First-principles data

Ga5AlN2Sb4 in C2 by r2SCAN => V/N 21.3 Å3/atom
OsGe in P213 by PBEsol => enthalpy of formation 0.07 eV atom⁻¹
CBrAs in R3m by LDA => enthalpy of formation 1.07 eV atom⁻¹
CoRu2Ni2 in I4mm by HSE12 (remark: doubtful) => net spin moment 1.46 μ_B/atom